Calculated properties

Task: estimate the r2SCAN+rVV10 result for the reaction Mo(PhEt)2 → Mo(PhEt)* + PhEt (Mo(PhEt)2 = bis(ethylbenzene)molybdenum) on a-Si2N2O (NH2: 1.7 nm⁻², OH: 3.4 nm⁻², NH: 3.4 nm⁻²) (1.18 nm² surface unit cell) (remark: a structure isn't fully relaxed; its edge-sharing tetrahedra may be unusually reactive; one patch of a glass that a learned potential made; the slab has a lower form).
Answer: final-state (FS) bond length of the new Mo–N bond 2.35 angstrom

Task: estimate the r2SCAN+rVV10 result for the reaction N-H* + MoCl5 → N-MoCl4* + HCl on theta-TaN(0001), NH-terminated, with NH filling all sites of the next N layer (0.89 nm² surface unit cell).
Answer: final-state (FS) bond length of the new Mo–N bond 1.81 angstrom